AlAs, tin replacing arsenic (Sn_{As}), charge -1, no free-carrier scattering, 1e20 defects/cm³ by HSE06 (partly with r²SCAN force constants) + T-matrix and Boltzmann transport (remark: the same calculation in r2SCAN missed its lab check on dopants that give free carriers; the defect's scattering is probably a little low) → reduction in lattice thermal conductivity at 300 K 56 %, 300 K thermal resistivity rise due to defects 13 m K/kW
isolated Ar⁰–Tc⁰ atom pair, lowest electronic state found, head-on collision, by centre-of-mass energy by scalar-relativistic MP2 (remark: not checked against measurements) → distance of closest approach r0 at E = 1000 eV 0.560 angstrom, distance of closest approach r0 at E = 3000 eV 0.3833 angstrom
BH₃(ads) on clean W(110), coverage 0.88 per nm², intact by rev-vdW-DF2 (remark: the same calculation in r2SCAN+rVV10 missed its lab check; counts from the monomer, though the vapour can be largely dimers) → adsorption energy, negative when adsorption is favourable -3.16 eV
the reaction AlH2(hfac)* → AlH2* + hfac* on Al-terminated θ-CuAl2(001), hfac: hexafluoroacetylacetonate by harmonic transition-state theory on rev-vdW-DF2 (remark: this method missed its lab check on barriers; DFT didn't follow the whole path) → base-10 logarithm of the forward reaction rate constant in s⁻¹ at 200 °C 3.6, base-10 logarithm of the forward reaction rate constant in s⁻¹ at 300 °C 5.3, base-10 logarithm of the forward reaction rate constant in s⁻¹ at 400 °C 6.4, log10 of the reaction probability per incident gas molecule at 300 °C 0.0
a-InGaZnO₄ (cooling rate 3 K/ps), Zn atom (neighbours O at 2.02, 2.06, 2.07 and 2.12 Å; H at 1.72 Å; nearest metal Zn at 2.82 Å; 1.72 Å from the defect) at an O vacancy holding one H (charge +1; as H on metal; the missing O was bonded to 2 Ga and 1 Zn; nearest metals Ga at 1.8 Å, Ga at 2.0 Å, Zn at 2.7 Å, Zn at 2.9 Å and Zn at 3.2 Å) by LAK on r²SCAN geometries (remark: such values missed their lab check; a learned potential made the glass) → QCC C_Q for Zn-67 17.9 MHz, asymmetry ηQ of the quadrupole coupling tensor 0.25
gaseous Hf(NMe2)(OEt)⁻, doublet, anion of: (dimethylamido)(ethoxo)hafnium by ωB97X-D3(BJ) (remark: more diffuse functions might bind the anion more) → ZPE 4.076 eV
gaseous SiFBr2I⁻, doublet, anion of: dibromofluoroiodosilane by ωB97X-D3(BJ) → distance between the silicon and fluorine atoms 1.619 angstrom, length of the shortest bond between central Si and ligand Br 2.287 angstrom, longest Si(center)–Br(ligand) distance 2.388 angstrom, distance between the silicon and iodine atoms 2.687 angstrom, Br-Si-Br bond angle 102 °, min ∠Br-Si-F 97 °
amorphous In-Ga oxide (In:Ga = 2:1), In atom (neighbours O at 2.12, 2.13, 2.18, 2.22 and 2.28 Å; H at 1.95 Å; nearest metal Ga at 2.95 Å; 1.95 Å from the defect) at an O vacancy holding two H (charge 0; as two H on metals; the missing O was bonded to 4 In; nearest metals In at 2.1 Å, In at 2.2 Å, In at 2.6 Å, In at 2.6 Å and In at 3.5 Å) by r2SCAN (remark: such values missed their lab check, which had only other elements; a learned potential made the glass) → C_Q (e²qQ/h) of ¹¹⁵In 218 MHz, asymmetry ηQ of the quadrupole coupling tensor 0.71
Ga-O bond cleavage by HCl in aqueous solution in Ga(OH)₂(H₂O)-OIn(OH)₂(H₂O) (a cluster model for In, Ga, Zn or Sn oxides such as IGZO or ITO), 3 further explicit waters, etchant at 1 mol/L, its parts already together, a path on which the metal first binds the new group by ωB97M-V/C-PCM//B3LYP-D4 (remark: this method missed its lab check; the change with temperature is unreliable; rough, as its top isn't a saddle; the metal has fewer neighbors than in many solids, so may react far more easily than its film; the metal may hold too few waters; ωB97M-V's barriers on metals are below measured ones; forms with a further bridge, which can be much lower, were left out) → decadic logarithm of the Eyring–Polanyi rate per bond in s⁻¹ at 80 °C with the pre-formed etchant complex at 1 mol dm⁻³ 7.3
tetragonal (P42/nmc) Hf0.5Zr0.5O2 with Si on 6.25% of the cation sites, stress-free, one quasi-random Hf15Zr15Si2O64 cell by r²SCAN+rVV10 (remark: this method missed its lab check; the tetragonal cell is distorted, and is tetragonal only on average) → total energy difference with respect to the polar Pca2_1 polymorph -24.9 meV per formula unit
Si-H bond cleavage in SiH(GeH₃)₂-H (SiGe cluster model) by aqueous OH⁻, 3 further explicit waters, etchant at 1 mol/L, associative path by DLPNO-CCSD(T)/CBS//B3LYP-D4 plus ωB97M-V/SMD solvation (remark: this method missed its lab check) → maximum Gibbs energy rise from the reactants or any minimum to a later transition state at 25 °C 80.7 kJ mol⁻¹, log₁₀(k_TST/s⁻¹) per bond (25 °C, [etchant] = 1 M) -1.3
gas-phase dissociative ionization e⁻ + Rh(C5Me5)(C2H4) → Rh(C5Me5)⁺ + C2H4 + 2 e⁻ by B2GP-PLYP-D3(BJ)//ωB97X-D3(BJ) (remark: not checked against measurements) → minimum energy thermochemically required for the reaction at 0 K 7.86 eV